Within EAM (force field), tetragonal PdCoTi2 [P4/mmm] is found to have a frequency of the lowest Γ-point optical mode (negative values denote imaginary frequencies) of 117.1 1/cm. Within SevenNet-l3i5 (machine-learned potential), trigonal Mg7PbS6Se2 [P3m1] is found to have a frequency of the lowest Γ-point optical mode (negative values denote imaginary frequencies) of 12.86 1/cm. Ir2Cu [P2/m] was studied in MACE-MPA-0 (machine-learned potential), where its frequency of the lowest Γ-point optical mode (negative values denote imaginary frequencies) equals 69.55 1/cm. Within PET-OMAD-S+D3(BJ) (machine-learned potential), La2SiBr2 [R-3m] is found to have a frequency of the lowest Γ-point optical mode (negative values denote imaginary frequencies) of 59.04 1/cm. monoclinic Pb3Sn2STe4 [C2/m] was studied in SevenNet-l3i5 (machine-learned potential), where its frequency of the lowest Γ-point optical mode (negative values denote imaginary frequencies) equals -42.87 1/cm. Within DFT (r2SCAN), rutile MgF2 [P42/mnm] (-1% biaxial strain in the (001) plane) is found to have a frequency of the lowest Γ-point optical mode (negative values denote imaginary frequencies) of 76.95 1/cm. orthorhombic Ru2FeNb3Ti6 [Cmmm] was studied in PET-OMat-S (machine-learned potential), where its frequency of the lowest Γ-point optical mode (negative values denote imaginary frequencies) equals 126.0 1/cm. Within DFT (r2SCAN), tetragonal Sn2Tl4FeSc2 [I4/mmm] (remark: doubtful) is found to have a frequency of the lowest Γ-point optical mode (negative values denote imaginary frequencies) of 19.58 1/cm. Within MEAM (force field), Pt5Ni7 [Pmmm] is found to have a frequency of the lowest Γ-point optical mode (negative values denote imaginary frequencies) of 77.84 1/cm. ScMo5 [C2/m] was studied in DFT (PBEsol), where its frequency of the lowest Γ-point optical mode (negative values denote imaginary frequencies) equals 147.5 1/cm. Ca2HfS4 [Pbam] was studied in PET-OMAD-S (machine-learned potential), where its frequency of the lowest Γ-point optical mode (negative values denote imaginary frequencies) equals 34.94 1/cm. Within PET-OMat-S (machine-learned potential), tetragonal CoCr4Ta5 [P4/mmm] is found to have a frequency of the lowest Γ-point optical mode (negative values denote imaginary frequencies) of 42.16 1/cm.